Computed values

Crystal; System; Functional; Remark; O 1s BE shift (initial state only) vs. mean O BE of the defect-free film [eV]; Initial-state O 1s core-level binding energy shift relative to the same atom in the defect-free structure [eV]
amorphous form of InGaZnO₄; "O atom (bonded to 1 In, 1 Ga and 1 Zn; 2.82 Å from the defect) at interstitial H (charge -1; as a hydroxyl; nearest metals Ga at 2.4 Å, Ga at 2.4 Å, Zn at 2.6 Å, Zn at 3.1 Å and Zn at 3.1 Å)"; r²SCAN; "not checked against measurements; a learned potential made the glass; metals trap two of the electrons, and in HSE06 such forms are almost never as stable as charge +1; includes a lasting rearrangement of the glass; without the cell's charged background, about 0.2 eV higher per unit of positive charge; with the core hole its sign may differ"; -0.32; -0.24